DFT results

Compound; Symmetry; Case; Theory; CBM depth below vacuum [eV]
(10-1) TaScCa2O6 surface; #11; CaO2 termination above Ca, from the bulk band edges; hybrid DFT (HSE06); 1.05
(101) AlMnSi surface; #107; half a plane of Si termination above Al, from the bulk band edges; DFT (r2SCAN); 3.34
(10-1) monoclinic double perovskite MoCaSr2O6 surface; -; O termination above O and O, from the bulk band edges; DFT (r2SCAN); 3.52
(001) BaAs2 surface; #7; Ba termination above BaAs, from the bulk band edges; r2SCAN+rVV10; 2.76